Compound; Case; Theory; Remark; Adsorption energy with surface reaction, referenced to the gas-phase molecule (exothermic negative) [eV]
BH₃ adsorbate on non-crystalline SiO₂ with an areal density of 4.1 OH groups per nm²; coverage 0.69 per nm², reacted: split into BH2 (on O) and H (on Si), 1 B-H bond opened; rev-vdW-DF2//r2SCAN+rVV10; "the same calculation in r2SCAN+rVV10 missed its lab check; one small patch, and a learned potential made the glass; counts from the monomer, though the vapour can be largely dimers; the surface is metastable, as it has a lower form; other products may be lower"; -1.40
GaMe3 adsorbed on Si(100)-(2×1), with one F on each dimer atom; coverage 0.85 per nm², reacted: split into GaC2H6 (on Si) and CH3 (on Si), 1 Ga-C bond opened; rev-vdW-DF2//r2SCAN+rVV10; "not checked against measurements; other products may be lower"; -1.00